We ran r2SCAN and r2SCAN+rVV10 on orthorhombic silicon phosphide and found that its largest Pockels coefficient is 0.24 pm/V, its largest n3r is 5.78 pm/V and its largest n3r over the permittivity along the field is 0.81 pm/V.
When Ba3SrMg4F16 (space group Cm, no. 8) is calculated with r2SCAN, the largest Pockels coefficient is 1.84 pm/V, the largest n3r is 5.96 pm/V and the largest n3r over the permittivity along the field is 0.42 pm/V.
When Cu2InAlSe2S2 (space group C2, no. 5) is calculated with r2SCAN, the largest Pockels coefficient is 3.18 pm/V, the largest n3r is 67.9 pm/V and the largest n3r over the permittivity along the field is 6.63 pm/V.
When Nb3O7F (space group Cm) is calculated with r2SCAN, the largest Pockels coefficient is 7.31 pm/V, the largest n3r is 87.8 pm/V and the largest n3r over the permittivity along the field is 5.53 pm/V.
When zinc indium telluride (space group I-42m, no. 121) is calculated with r2SCAN and r2SCAN+rVV10, the largest Pockels coefficient is 6.51 pm/V, the largest n3r is 169 pm/V and the largest n3r over the permittivity along the field is 14.3 pm/V.
When BaSe3 (space group P-421m) is calculated with r2SCAN and r2SCAN+rVV10, the largest Pockels coefficient is 1.06 pm/V, the largest n3r is 21.0 pm/V and the largest n3r over the permittivity along the field is 1.70 pm/V.
We ran r2SCAN on Zr3GeO8 (space group I-42m, no. 121) and found that its largest Pockels coefficient is 2.75 pm/V, its largest n3r is 28.4 pm/V and its largest n3r over the permittivity along the field is 1.23 pm/V.
When PbZr3O8 (space group I-42m, no. 121) is calculated with r2SCAN, the largest Pockels coefficient is 3.70 pm/V, the largest n3r is 46.4 pm/V and the largest n3r over the permittivity along the field is 1.12 pm/V.
When KZnSb (space group P-6m2, no. 187) is calculated with r2SCAN and r2SCAN+rVV10, the largest Pockels coefficient is 3.97 pm/V, the largest n3r is 159 pm/V and the largest n3r over the permittivity along the field is 10.6 pm/V.
When CaAgSb (space group P6_3mc, no. 186) is calculated with r2SCAN and r2SCAN+rVV10, the largest Pockels coefficient is 5.06 pm/V, the largest n3r is 259 pm/V and the largest n3r over the permittivity along the field is 11.3 pm/V.
When BaSi2P2 (space group P4_2mc, no. 105) is calculated with r2SCAN, the largest Pockels coefficient is 2.99 pm/V, the largest n3r is 82.0 pm/V and the largest n3r over the permittivity along the field is 5.59 pm/V.
We ran r2SCAN and r2SCAN+rVV10 on HgZn2Se3 (space group Cc, no. 9) and found that its largest Pockels coefficient is 8.23 pm/V, its largest n3r is 179 pm/V and its largest n3r over the permittivity along the field is 13.5 pm/V.
We ran r2SCAN on Li2SrGeS4 (space group I-42m, no. 121) and found that its largest Pockels coefficient is 1.78 pm/V, its largest n3r is 17.2 pm/V and its largest n3r over the permittivity along the field is 1.86 pm/V.
We ran r2SCAN on ZnSiAsP (space group Cc, no. 9) and found that its largest Pockels coefficient is 2.77 pm/V, its largest n3r is 91.1 pm/V and its largest n3r over the permittivity along the field is 7.60 pm/V.
We ran r2SCAN on lithium hydrazinium fluoroberyllate (space group Pna2_1, no. 33) and found that its largest Pockels coefficient is 1.43 pm/V, its largest n3r is 4.11 pm/V and its largest n3r over the permittivity along the field is 0.71 pm/V.
We ran r2SCAN and r2SCAN+rVV10 on Te2SO7 (space group Pmn2_1, no. 31) and found that its largest Pockels coefficient is 11.4 pm/V, its largest n3r is 95.1 pm/V and its largest n3r over the permittivity along the field is 6.81 pm/V.
We ran r2SCAN on Zn2SiO5 (space group Imm2, no. 44) and found that its largest Pockels coefficient is 0.61 pm/V, its largest n3r is 3.02 pm/V and its largest n3r over the permittivity along the field is 0.56 pm/V.
When BiMg2InO6 (space group R3, no. 146) is calculated with r2SCAN, the largest Pockels coefficient is 3.49 pm/V, the largest n3r is 34.0 pm/V and the largest n3r over the permittivity along the field is 2.74 pm/V.
We ran r2SCAN on silver thioarsenate (space group Pmn2_1, no. 31) and found that its largest Pockels coefficient is 6.48 pm/V, its largest n3r is 136 pm/V and its largest n3r over the permittivity along the field is 13.2 pm/V.
When CdZn2Se3 (space group Cc, no. 9) is calculated with r2SCAN and r2SCAN+rVV10, the largest Pockels coefficient is 3.29 pm/V, the largest n3r is 54.1 pm/V and the largest n3r over the permittivity along the field is 5.62 pm/V.
We ran r2SCAN on CuGa5S8 (space group C2, no. 5) and found that its largest Pockels coefficient is 2.81 pm/V, its largest n3r is 43.1 pm/V and its largest n3r over the permittivity along the field is 4.63 pm/V.
When HgZnS2 (space group Cm, no. 8) is calculated with r2SCAN, the largest Pockels coefficient is 10.3 pm/V, the largest n3r is 195 pm/V and the largest n3r over the permittivity along the field is 12.5 pm/V.
When Cu3TaTe2Se2 (space group Cmm2) is calculated with r2SCAN and r2SCAN+rVV10, the largest Pockels coefficient is 1.61 pm/V, the largest n3r is 36.2 pm/V and the largest n3r over the permittivity along the field is 4.30 pm/V.
When lithium tetrafluoroborate (space group P3_121, no. 152) is calculated with r2SCAN, the largest Pockels coefficient is 0.09 pm/V, the largest n3r is 0.20 pm/V and the largest n3r over the permittivity along the field is 0.05 pm/V.
We ran r2SCAN on CaAlO(BO3) (space group Ccc2) and found that its largest Pockels coefficient is 0.87 pm/V, its largest n3r is 3.71 pm/V and its largest n3r over the permittivity along the field is 0.44 pm/V.
We ran r2SCAN on CuAlGeSe4 (space group I-4, no. 82) and found that its largest Pockels coefficient is 3.92 pm/V, its largest n3r is 93.6 pm/V and its largest n3r over the permittivity along the field is 8.91 pm/V.
We ran r2SCAN on barium magnesium fluoride (space group Cmc2_1, no. 36) and found that its largest Pockels coefficient is 0.98 pm/V, its largest n3r is 3.24 pm/V and its largest n3r over the permittivity along the field is 0.37 pm/V.
When Mg4Se3S (space group Pmn21) is calculated with r2SCAN and r2SCAN+rVV10, the largest Pockels coefficient is 1.29 pm/V, the largest n3r is 11.1 pm/V and the largest n3r over the permittivity along the field is 1.59 pm/V.
When zinc silicon nitride (space group I-42d, no. 122) is calculated with r2SCAN, the largest Pockels coefficient is 0.34 pm/V, the largest n3r is 3.59 pm/V and the largest n3r over the permittivity along the field is 0.39 pm/V.
We ran r2SCAN on N-melilite (Y2Si3O3N4) and found that its largest Pockels coefficient is 0.96 pm/V, its largest n3r is 8.21 pm/V and its largest n3r over the permittivity along the field is 0.68 pm/V.
We ran r2SCAN on Mg3CdS4 (space group P-43m, no. 215) and found that its largest Pockels coefficient is 0.94 pm/V, its largest n3r is 7.92 pm/V, its largest n3r over the permittivity along the field is 1.16 pm/V and its refractive index is 2.033.
We ran r2SCAN on lithium gallium selenide (space group Pna2_1, no. 33) and found that its largest Pockels coefficient is 2.38 pm/V, its largest n3r is 29.5 pm/V and its largest n3r over the permittivity along the field is 3.60 pm/V.